Calculated properties

| compound | space group | case | method | remark | result |
|---|---|---|---|---|---|
| hexagonal IrCo2Ni(11-20) slab | P-6m2 | t_film = 5.2 Å | r²SCAN+rVV10 | doubtful: it includes the strain energy of another functional's geometry | surface energy 2.89 J/m2 |
| trigonal Hg3Zn5FeSe9 | P31m | pair arrangement: intermediate | GGA-PBEsol | doubtful: the moment doesn't fit the electron count, so bands are partly filled on this k-mesh | net spin moment of the cell 8.222 μB; largest spin moment on one atom 3.237 μB |